Simulation summary

Within SG4, the (110) ZnIr2Sc3 surface (P4/mmm, tetragonal) (4.5 Å film) (remark: doubtful: it includes the strain energy of another functional's geometry) is found to have a surface energy per unit area of 1.62 J/m^2.
Within r²SCAN+rVV10, the (100) VSiSb surface (P4/nmm, tetragonal) (5.3 Å film) is found to have a surface energy per unit area of 1.77 J/m^2.
Within DFT-HSE06, the (110) MnV2Ti2 surface (I4/mmm, tetragonal) (8.5 Å film) (remark: doubtful: it includes the strain energy of another functional's geometry) is found to have a surface energy per unit area of 2.76 J/m^2.
Within DFT-r2SCAN, the (11-20) surface of MgPb2S2Se (P3m1) (6.1 Å film) is found to have a surface energy per unit area of 0.55 J/m^2.
the (110) NiPt2CoFe6 surface (P4mm, tetragonal) (5.8 Å film) was studied in DFT-PBEsol, where its surface energy per unit area equals 2.57 J/m^2.
the (110) CuTiHf surface (P4/nmm, tetragonal) (6.5 Å film) was studied in r²SCAN+rVV10, where its surface energy per unit area equals 2.34 J/m^2.
the (010) IrY2Si2 surface (C2/m, monoclinic) (4.2 Å film) was studied in PET-OMAD-S (machine-learned potential), where its surface energy per unit area equals 1.67 J/m^2.
Within DFT (LDA), the (10-10) PbCdCa surface (P-62m, hexagonal) (13.3 Å film) (remark: doubtful: it includes the strain energy of another functional's geometry) is found to have a surface energy per unit area of 0.99 J/m^2.
the (11-20) MoZnN2 surface (P63mc, hexagonal) (7.2 Å film) was studied in r²SCAN+SOC, where its surface energy per unit area equals 2.65 J/m^2.
the (100) Zn3Mg2S4Se surface (I-4m2, tetragonal) (7.8 Å film) was studied in DFT-PBEsol, where its surface energy per unit area equals 0.51 J/m^2.
Within HISS, the (010) BiTlRbCs surface (Imm2, orthorhombic) (12.5 Å film) (remark: doubtful: it includes the strain energy of another functional's geometry) is found to have a surface energy per unit area of 0.15 J/m^2.
the (101) δ′-Ti2N surface (I41/amd, tetragonal) (14.9 Å film) was studied in r²SCAN+rVV10 (remark: doubtful: it includes the strain energy of another functional's geometry), where its surface energy per unit area equals 2.86 J/m^2.
the (100) Mo4Sc3 surface (I4/mmm, tetragonal) (6.3 Å film) was studied in HISS (remark: doubtful: it includes the strain energy of another functional's geometry), where its surface energy per unit area equals 2.28 J/m^2.
The (101) surface of Fe4Co3 (I4/mmm) (8.3 Å film) was studied in EAM (force field), where its surface energy per unit area equals 1.96 J/m^2.
Within HSE03, the (10-10) surface of Ba7Sr4Ca (P-3m1) (5.8 Å film) (remark: doubtful: it includes the strain energy of another functional's geometry) is found to have a surface energy per unit area of 0.38 J/m^2.
Within rev-vdW-DF2, the (001) SnHf2 surface (I4/mmm, tetragonal) (14.4 Å film) (remark: doubtful: it includes the strain energy of another functional's geometry) is found to have a surface energy per unit area of 2.75 J/m^2.
the (100) Bi2Te2Se surface (P21/m, monoclinic) (12.3 Å film) was studied in DFT-r2SCAN, where its surface energy per unit area equals 0.12 J/m^2.
Within DFT-r2SCAN, the (100) paramontroseite VO2 surface (9.3 Å film) is found to have a surface energy per unit area of 0.53 J/m^2.
the (311) Cu3Ge surface (Pm-3m, cubic) (11.0 Å film) was studied in DFT-HSE06 (remark: doubtful: it includes the strain energy of another functional's geometry), where its surface energy per unit area equals 1.24 J/m^2.
Within r²SCAN+SOC, the (311) SnCu3 surface (Pm-3m, cubic) (10.3 Å film) (remark: doubtful: it includes the strain energy of another functional's geometry) is found to have a surface energy per unit area of 1.08 J/m^2.
the (10-10) Ir3Ti surface (P63/mmc, hexagonal) (9.5 Å film) was studied in SG4 (remark: doubtful: it includes the strain energy of another functional's geometry), where its surface energy per unit area equals 2.98 J/m^2.
Within DFT-r2SCAN, the (001) Sn4Ir4In2Ca surface (I-42m, tetragonal) (4.8 Å film) is found to have a surface energy per unit area of 1.44 J/m^2.
Within PET-OMat-S+D3(BJ) (machine-learned potential), the (110) NiTeO4 surface (Imma, orthorhombic) (4.3 Å film) (remark: not the ground state) is found to have a surface energy per unit area of 0.86 J/m^2.
the (11-20) RuNb2 surface (P-3m1, trigonal) (9.0 Å film) was studied in DFT-PBEsol, where its surface energy per unit area equals 2.64 J/m^2.
Within AM05, the (010) Sn2Ag2Ba3 surface (C2/m, monoclinic) (9.9 Å film) (remark: doubtful: it includes the strain energy of another functional's geometry) is found to have a surface energy per unit area of 0.69 J/m^2.
Within DFT-PBEsol, the (110) AlAgPdHf surface (F-43m, cubic) (9.1 Å film) is found to have a surface energy per unit area of 1.57 J/m^2.
Within HISS, the (100) FeRuLaP2 surface (I-4m2, tetragonal) (3.9 Å film) (remark: doubtful: it includes the strain energy of another functional's geometry) is found to have a surface energy per unit area of 1.05 J/m^2.
Within OFR2, the (110) surface of TiRhCoZn (F-43m) (6.2 Å film) (remark: doubtful: it includes the strain energy of another functional's geometry) is found to have a surface energy per unit area of 2.27 J/m^2.
the (100) SnPb3Se4 surface (I4/mmm, tetragonal) (9.1 Å film) was studied in HISS (remark: doubtful: it includes the strain energy of another functional's geometry), where its surface energy per unit area equals 0.26 J/m^2.
the (010) WCr2MnO8 surface (Cmmm, orthorhombic) (9.6 Å film) was studied in DFT-HSE06 (remark: not the ground state; doubtful: it includes the strain energy of another functional's geometry), where its surface energy per unit area equals 0.56 J/m^2.
Within TM, the (110) RuV2Ta surface (F-43m, cubic) (6.5 Å film) (remark: doubtful: it includes the strain energy of another functional's geometry) is found to have a surface energy per unit area of 3.26 J/m^2.
the (001) AuCo8 surface (I4/mmm, tetragonal) (7.1 Å film) was studied in DFT-r2SCAN, where its surface energy per unit area equals 2.24 J/m^2.